{"formula": "bare molybdenum(110) versus amorphous HfO2, OH coverage 6.7 nm⁻²", "case": "initial uptake of MoCl5 after the inhibitor butanal (100 Pa; a full layer wherever it stays), precursor partial pressure 10 Pa", "xc": "transition-state theory on r2SCAN+rVV10 (no better than guessing on published processes)", "remark": "this method missed its lab check on sticking probabilities; first steps on ideal surfaces, not a film's selectivity; one patch of a glass that a learned potential made; the limits are for a further step that takes 1 s or no time; this approach missed its lab check on selectivity; uptake on HfO2 is rough; uptake on Mo(110) is rough", "lower limit of log10 of the uptake-rate ratio Mo(110)/HfO2 at 400 °C": -2.6, "lower limit of log10 of the uptake-rate ratio Mo(110)/HfO2 at 550 °C": -5.4, "upper estimate of log10 of the uptake rate on Mo(110) relative to HfO2 at 400 °C": -1.5, "upper estimate of log10 of the uptake rate on Mo(110) relative to HfO2 at 550 °C": -2.0}
{"formula": "palladium cluster (n = 2) on a bare alpha-phase Al2O3(0001) substrate", "case": "lowest-energy structure found, unreacted with the surface", "xc": "rev-vdW-DF2", "remark": "the same calculation in r2SCAN+rVV10 missed its lab check; the flat form isn't level", "−E_form per atom of the adsorbed cluster, relative to isolated adatoms (positive = stable) [eV]": 0.34, "energy cost of splitting off one atom as an isolated adatom [eV]": 0.69, "per-atom energy with the bulk metal as zero [eV]": 2.07, "E_bind per atom, free-atom reference (positive = stable) [eV]": 1.96}
{"formula": "Os", "sg": "P63/mmc", "case": "freestanding 1.9 nm (10-10) film, 16 atomic planes, both surfaces ending in Os 0.79 Å above the adjacent plane as cut", "xc": "PBEsol on rescaled r2SCAN geometries", "remark": "this method missed its lab check on elements' work functions", "WF [eV]": 5.21}
{"formula": "Nb2N", "sg": "P-31m", "case": "solute Ru atoms, chemical potentials bounded by the elemental phases or spontaneous vacancy formation, competing compounds not considered", "xc": "RPBE on r2SCAN geometries", "remark": "the same calculation in r2SCAN missed its lab check; this route is in doubt", "Q (V_Nb mechanism, equilibrium, Nb-rich, from the most stable site) [eV]": 4.97, "equilibrium Ea for Nb-vacancy-assisted diffusion from the ground-state site, N-rich [eV]": 3.75}